{"formula": "CaNiN (calcium nickel nitride)", "sg": "P42/mmc", "case": "P at the N position, 1 of 8 replaced", "xc": "hybrid DFT (HSE06)", "substitution energy [eV]": 0.95}
{"formula": "Al3NiPt2", "sg": "R3m", "case": "Ga at the Al position (site 1 of 3), 1 of 12 replaced", "xc": "PBEsol+SOC", "substitution energy [eV]": 0.45}